Calculated properties

Q: What does r²SCAN (VASP) give for As on In's site at the coherent twin boundary on (111) in InP (No. 216) (rotation twin, q = 0)?
A: The V_rel (far from the fault) is -0.4 Å3.

Q: What does PBEsol ΔSCF on HSE06 geometries give for a Si atom (bonded to 3 Si at 2.36 to 2.37 Å and 1 Ge at 2.39 Å; 8.8 Å into the Si0.75Ge0.25 from the interface) in a stack of SiO2 on the (001) surface of relaxed Si0.75Ge0.25 (remark: atoms' shifts narrowly missed their lab check; one small model of the interface; the alloy is an ordered stand-in; the frozen core made Si's shifts 12% too large in test molecules)?
A: The Si 2p CLS vs. mean BE inside Si0.75Ge0.25 is 0.00 eV, the initial-state shift ΔEB of the Si 2p level relative to its mean in the interior of the Si0.75Ge0.25 is 0.00 eV and the final-state (relaxation) component of the Si 2p chemical shift referenced to the mean peak position inside the Si0.75Ge0.25 is 0.00 eV.

Q: What does HSE06 ΔSCF on r²SCAN+rVV10 geometries give for a Cl atom (bonded to Mo, and to Ge of the surface) of intact adsorbed MoO2Cl2 on bare Ge(100), with buckled dimers (p(2×2)) (coverage 0.78 per nm²) (remark: its lab check passed, but had no case like this)?
A: The Cl 2p3/2 BE (vs. E_vac of the adsorbate-free surface, one-point calibration to experiment) is 203.83 eV.

Q: What does LAK give for interstitial O in a stack of amorphous HfO2 between TiN(111) electrodes with 5.2 more O per nm² (2.5 Å inside the electrode from interface 1, 8.6×10¹³ per cm²) (remark: one site in one model; only metastable here; includes a wider rearrangement of the stack; only its sign was checked against measurements)?
A: The electron barrier shift (positive for an increase in effective work function) is -0.03 eV.

Q: What does PBE0-D3(BJ)//ωB97X-D3(BJ) give for gaseous Ru(MeCp)(dmpd) (name: (2,4-dimethylpentadienyl)(methylcyclopentadienyl)ruthenium) (remark: not checked against measurements)?
A: The IE_v is 6.92 eV and the adiabatic ionization potential is 6.48 eV.

Q: What does transition-state theory on rev-vdW-DF2//r²SCAN+rVV10 give for the reaction MoO2Cl2 → MoOCl2* + O* at a full inhibitor layer of butanal (bound by butanal → C4H7O* + H*; 3.8 per nm²) on clean C54-TiSi2(001) (A = 1.57 nm², P = 10 Pa) (remark: not checked against measurements; other bonds change too; the inhibitors move aside, over an unknown barrier; the slab has a lower form; with estimated vibrations)?
A: The log10 of the one-way (forward) rate per site in s⁻¹ at 400 °C, with no reverse reaction is 4.2.

Q: What does rev-vdW-DF2 give for an ordered monolayer of the phosphonic acid C18H39O3P (R-PO(OH)2 → RPO3H* + H*, R = octadecyl, H* on a surface anion) on bare wurtzite ZnO(10-10) (2.98 molecules per nm², 1 per cell) (remark: this kind of calculation missed its lab check; such changes were mostly too negative)?
A: The change in work function after coating, taken as the vacuum-level step with band bending neglected is -0.56 eV.

Q: What does RPBE ΔSCF on r²SCAN+rVV10 geometries give for an N atom (bonded to 2 H and C, and to Ru of the surface) of intact adsorbed aniline on clean RuAl(110) surface (areal coverage of 1.00 per square nanometer) (remark: its lab check passed, but had no case like this)?
A: The N 1s BE (vs. EF, one-point calibration to experiment) is 400.41 eV.

Q: What does r²SCAN-D4//ωB97X-D3(BJ) give for gaseous SbI2 (name: antimony diiodide) (remark: not checked against measurements; probably a little low, as the bonds to iodine come out too short)?
A: The EA_vert is 1.74 eV.

Q: What does r²SCAN give for the fluorine-on-oxygen substitutional defect in amorphous indium-gallium-zinc oxide (In:Ga:Zn molar ratio of 3:2:1) (site-averaged) (remark: a learned potential made the glass; not checked against measurements)?
A: The ΔE for filling V_O with ½F2 (q = 0 → +1, EF = E_CBM, negative if favorable) is -4.91 eV and the ΔE for filling V_O with ½F2 (q = +2 → +1, EF = E_CBM, negative if favorable) is -4.40 eV.

Task: estimate the scalar-relativistic PBE0 result for an isolated neutral Al–Bi atom pair (lowest state found, impact parameter b = 0, vs. Ecm) (remark: not checked against measurements; lacks spin-orbit coupling, which matters here).
Answer: minimum internuclear distance at a collision energy of 1 eV 1.988 Å, minimum internuclear distance at a collision energy of 3 eV 1.857 Å, minimum internuclear distance at a collision energy of 10 eV 1.629 Å, minimum internuclear distance at a collision energy of 30 eV 1.367 Å and minimum internuclear distance at a collision energy of 100 eV 1.071 Å

Task: estimate the r²SCAN+rVV10 result for a 6-atom Ta cluster on bare Si(100), with buckled dimers (p(2×2)) (lowest flat-lying form) (remark: an atom lies within the surface; the flat form isn't level).
Answer: min. d(Ta–Ta), intracluster 2.61 Å, min. distance to a surface silicon atom 2.49 Å, sum of the Bader charges of the cluster atoms 3.38 e, net Hirshfeld spin moment of the cluster 0.8 Bohr magnetons and metal–support adhesion energy of the whole cluster, with the free cluster held in its adsorbed shape (positive if bound) 20.22 eV

Task: estimate the RPBE//rev-vdW-DF2 result for atomic Cl adsorbed on Ru/Si-terminated CsCl-type RuSi(110) (remark: the same calculation in rev-vdW-DF2 missed its lab check on binding energies).
Answer: harmonic Gibbs free energy of adsorption at 10 Pa and 200 °C -1.56 eV, harmonic Gibbs free energy of adsorption at 10 Pa and 300 °C -1.37 eV and harmonic Gibbs free energy of adsorption at 10 Pa and 400 °C -1.17 eV

Q: What does transition-state theory on optB88-vdW//r²SCAN+rVV10 give for the reaction [C4H10N]* + MoCl5 → Cl* + [C4H10N]MoCl4 at a full inhibitor layer of butylamine (bound by BuNH2 → C4H10N* + ½ H2; 5.6 per nm²) on clean TiN(100) surface (A = 1.78 nm², P = 10 Pa) (remark: not checked against measurements; from a constrained structure, not a true saddle; in the adsorbed product the ligand only bridges to the surface; the top may be a constrained point on the way into the layer; with estimated vibrations)?
A: The log10 kr (reverse reaction, kr in s⁻¹) at 400 °C is 6.7.

Task: estimate the HSE06 result for a phosphorus vacancy in zincblende GaP (No. 216) (charge +2, spin 1/2, about C3v symmetry, nucleus: P with 4 Ga at 2.31 to 2.39 Å, 2.31 Å from the atom with the most spin, mean of 3 alike) (remark: this charge is never the stable one).
Answer: spin-up minus spin-down electron count in the atom's Voronoi cell 0.015 electrons, p contribution to the site's PAW-sphere spin magnetisation 0.005 electrons and Nd↑ − Nd↓ in the atom's PAW sphere 0.001 electrons

Task: estimate the optB88-vdW//rev-vdW-DF2 result for the adsorbed Ta(CO)4 species on the N-terminated (10-11) facet of ε-phase TaN (remark: the same calculation in rev-vdW-DF2 missed its lab check).
Answer: ΔEf [Ta(s), CH4(g), H2O(g), H2(g) reference] 3.08 eV

Q: What does HSE06 give for the tin–vacancy complex (Sn_{In}–V_{Ga}) in ZnGaInO4 (No. 10) (Ga and Zn ordered in rows, charge -1, spin 1/2, on the In site with 6 O at a mean 2.19 Å, about C1 symmetry, nucleus: Ga with 5 O at 1.81 to 2.14 Å, 2.14 Å from the atom with the most spin) (remark: the isotropic part lacks core polarization)?
A: The isotropic hyperfine parameter a(⁶⁹Ga) is -53.2 MHz and the anisotropic part (A∥ − a_iso)/2 of the ⁶⁹Ga hyperfine interaction is -0.80 MHz.

Q: What does PBEsol on r²SCAN+rVV10 geometries give for the Al(111)/wz-Al0.67Sc0.33N(0001)/Al(111) heterostructure under short-circuit conditions (8 cation planes thick, ordered alloy with zigzag chains of the rarer cation, fcc Al strained to fit the film, abrupt single-domain model, with 1/3 N removed for each outermost cation at its top interface, polarized toward the top interface) (remark: the same calculation in HSE06 missed its lab check; an electrode reconstructed)?
A: The n-type SBH (polarization away from the interface) is 0.64 eV, the electron Schottky barrier height with polarization pointing toward the interface is 0.31 eV, the Φp (P pointing away from the interface) is 2.10 eV and the Φp (P pointing toward the interface) is 2.43 eV.

Q: What does r²SCAN+rVV10 give for an MFM capacitor of tetragonal (P4mm) BaTiO3 (001) with its Ir-terminated IrAl(001) top and bottom electrodes shorted (17 cation planes with TiO2 outermost, IrAl (structure type CsCl) strained to the film's in-plane cell, sharp-interface monodomain model, planes indexed across the film from the tail to the head of P) (remark: not checked against measurements; the electrode is strained by up to 6.2%)?
A: The out-of-plane component of the cation–anion relative polar displacement for cation layer 7 is 0.11 Å, the out-of-plane component of the cation–anion relative polar displacement for cation layer 8 is 0.09 Å, the out-of-plane component of the cation–anion relative polar displacement for cation layer 9 is 0.11 Å, the out-of-plane component of the cation–anion relative polar displacement for cation layer 10 is 0.09 Å, the out-of-plane component of the cation–anion relative polar displacement for cation layer 11 is 0.11 Å and the out-of-plane component of the cation–anion relative polar displacement for cation layer 12 is 0.09 Å.

Task: estimate the scalar-relativistic MP2 result for an isolated pair of neutral Cu and Zr atoms (lowest electronic state found, head-on collision, by centre-of-mass energy) (remark: not checked against measurements).
Answer: minimum internuclear distance at a collision energy of 300 eV 0.808 Å, minimum internuclear distance at a collision energy of 1000 eV 0.604 Å and minimum internuclear distance at a collision energy of 3000 eV 0.4231 Å

Task: estimate the r²SCAN+rVV10 result for CO on amorphous SiO2 bearing 2.1 nm⁻² –OSi(CH3)3 and 2.1 nm⁻² OH (non-dissociative adsorption, θ = 0.69 nm⁻²) (remark: one small patch, and a learned potential made the glass; the surface is metastable, as it has a lower form; at best metastable, as a reacted form is lower in r2SCAN+rVV10).
Answer: shortest nonbonded C···O distance between adsorbate C and surface O 2.91 Å and maximum change in C–O bond length upon adsorption 0.002 Å

Q: What does ωB97M-V without VV10//ωB97X-D3(BJ) give for gaseous Ge(CH2Ph)Cl3 (name: (benzyl)trichlorogermane)?
A: The permanent electric dipole moment is 2.76 D.

Q: What does HSE06 give for an arsenic dopant on an oxygen site in monoclinic HfO2 (charge +2, spin 1/2, on the O site with 3 Hf at a mean 2.08 Å, about C1 symmetry, nucleus: O with 3 Hf at 2.09 to 2.21 Å and 1 As at 2.25 Å, 2.25 Å from the atom with the most spin) (remark: this charge is never the stable one)?
A: The oxygen-17 hyperfine interaction tensor eigenvalue closest to zero is -11.7 MHz, the oxygen-17 hyperfine interaction tensor eigenvalue with the middle absolute value is -12.4 MHz, the largest-magnitude principal value of the ¹⁷O hyperfine tensor is -39.6 MHz and the core-polarization contribution to the ¹⁷O isotropic hyperfine coupling constant is 7.17 MHz.

Task: estimate the HSE06 on r²SCAN geometries result for an In atom (bonded to 5 O; 2.94 Å from the defect) at interstitial H (charge -1; as H on metal; nearest metals In at 1.8 Å, Zn at 2.0 Å, In at 2.8 Å, In at 2.9 Å and Ga at 2.9 Å) in amorphous InGaZnO_x (In/Ga/Zn molar ratio 2/1/1) (remark: such values missed their lab check, which had only other elements; a learned potential made the glass; usually not the lowest form at this charge; the sign means little, as η is near 1).
Answer: nuclear quadrupole interaction constant C_Q(¹¹⁵In) 207 MHz

Task: estimate the harmonic transition-state theory on r²SCAN+rVV10//rev-vdW-DF2 result for the elementary step CH3CH2CH3* + * → CH3CH2CH2* + H* on Co(0001) (remark: the same calculation in rev-vdW-DF2 missed its lab check on barriers).
Answer: 200 °C forward rate constant, log10(k/s⁻¹) 3.4, 300 °C forward rate constant, log10(k/s⁻¹) 4.8, 400 °C forward rate constant, log10(k/s⁻¹) 5.9, base-10 logarithm of the per-site reverse rate constant in s⁻¹ at 300 °C and unit coverages 3.8 and log10 of the reactive sticking coefficient at 300 °C -6.7

Q: What does r²SCAN+rVV10 give for Ta(110) with adsorbed W(CO)6 and no other surface species or termination layer (non-dissociative adsorption, θ = 0.81 nm⁻²) (remark: this method missed its lab check; at best metastable, as a reacted form is lower in r2SCAN+rVV10)?
A: The adsorption energy (negative if bound) is -8.72 eV.

Q: What does rev-vdW-DF2 give for Cu_3 on clean AlN(10-10) (unreacted adsorbed state) (remark: the same calculation in r2SCAN+rVV10 missed its lab check; the heaped form may be barely stable, or a saddle)?
A: The energy of the heaped or upright form less the flat-lying form is 0.97 eV.

Task: estimate the PBEsol result for an arsenic dopant on a zirconium site in monoclinic ZrO2 (No. 14) (q = -1).
Answer: 4th shortest As–O interatomic distance 2.51 Å, spring constant along the line from arsenic to the 4th closest oxygen atom -1.1 eV/Å², 5th shortest As–O interatomic distance 2.53 Å, spring constant along the line from arsenic to the 5th closest oxygen atom -1.5 eV/Å², 6th shortest As–O interatomic distance 2.54 Å and spring constant along the line from arsenic to the 6th closest oxygen atom -1.2 eV/Å²

Q: What does r²SCAN+rVV10 give for zinc- and zirconium-codoped wurtzite AlN, with 8.33% and 8.33% of cation sites occupied, respectively (single-domain (0001) epitaxial film, +2% biaxial strain, alloy modeled by one Al40Zn4Zr4N48 SQS) (remark: not checked against measurements)?
A: The stress-form piezoelectric constant (e33) is 2.23 C m⁻², the stress-form piezoelectric constant (e31) is -0.53 C m⁻², the stress-form piezoelectric constant (e15) is -0.19 C m⁻² and the effective thin-film piezoelectric coefficient e31,f is -1.46 C m⁻².

Q: What does r²SCAN+rVV10 give for polar orthorhombic (Pca21) ZrO2 with Ti on 25% of the cation sites (stress-free, one quasi-random Zr24Ti8O64 cell, uniform polarization reversal with oxygen crossing the cation planes, through Pbcm)?
A: The VTS per cation is 31.88 Å3 and the theoretical electronic band gap (at the transition state) is 3.16 eV.

Task: estimate the rev-vdW-DF2//r²SCAN+rVV10 result for the reaction Ru(tmm)(CO)3 → C7H5O3Ru* + H* (by C-H scission; Ru(tmm)(CO)3 = tricarbonyl(trimethylenemethane)ruthenium) at a full inhibitor layer of butanethiol (bound by BuSH → C4H9S* + ½ H2; 5.9 per nm²), less one molecule per cell, on bare Mo(110) (1.54 nm² cell) (remark: not checked against measurements; an unconfirmed saddle).
Answer: ΔETS (vs. separated reactants) 0.78 eV, surface reaction barrier starting from the adsorbed state 1.13 eV and increase in TS energy caused by the inhibitor, relative to the uninhibited surface, each at its best site 5.39 eV

Q: What does PBEsol + transition-state theory with r²SCAN vibrations give for the Al adatom on Al-terminated L12 Al3Sc(110) (most stable termination, unreconstructed) (remark: the same calculation in r2SCAN missed its lab check on pure metals' adatoms)?
A: The log10 of the surface-defect hopping diffusivity in cm²/s at 300 °C, transverse to [001] is -7.6, the log10 of the surface mass-transport diffusivity δD (cm³/s) at 100 °C across [001], stoichiometric crystal is -21.5, the log10 of the surface mass-transport diffusivity δD (cm³/s) at 300 °C across [001], stoichiometric crystal is -17.2 and the log10 of the surface mass-transport diffusivity δD (cm³/s) at 400 °C across [001], stoichiometric crystal is -16.0.